Within DD-r2SCAN, yttrium substituting for silicon in α-quartz silicon dioxide [P3221, No. 154] (most favourable atomic arrangement for each defect charge) (remark: not checked against measurements) is found to have a lowest principal value of the force dipole tensor at defect charge q = -1, Fermi level at the top of the valence band (positive when it dilates the crystal) of 0.0 eV, an intermediate principal component of the defect elastic dipole in charge state -1, Fermi energy at the valence-band maximum, positive for a defect that expands the host of 6.3 eV and a maximum eigenvalue of the elastic dipole tensor Pij for q = -1 and EF = E_VBM (positive = expansive) of 15.1 eV.
Within DD-r2SCAN, Mn on Hf's site in HfSiO4 [I41/amd] (in its lowest form at each charge) (remark: the supercell may bias an open shell's anisotropy; not checked against measurements) is found to have a lowest principal value of the force dipole tensor at defect charge q = -2, Fermi level at the top of the valence band (positive when it dilates the crystal) of 7.5 eV, an intermediate principal component of the defect elastic dipole in charge state -2, Fermi energy at the valence-band maximum, positive for a defect that expands the host of 7.5 eV and a maximum eigenvalue of the elastic dipole tensor Pij for q = -2 and EF = E_VBM (positive = expansive) of 12.7 eV.